C on Si's site with added H near the interface of SiO2 on Si0.75Ge0.25(001) strained to Si (in the Si₀.₇₅Ge₀.₂₅, 3.5 Å away from interface 1) was studied in r²SCAN (remark: one site in one model; this method missed its lab check), where its C-H bond length (charge state 0) equals 1.116 Å, its harmonic C-H stretch wavenumber (charge state 0) equals 2612 cm-1, its anharmonic C-H stretch wavenumber (charge state 0) equals 2260 cm-1, its harmonic C-D stretch wavenumber (charge state 0) equals 1917 cm-1 and its anharmonic C-D stretch wavenumber (charge state 0) equals 1739 cm-1.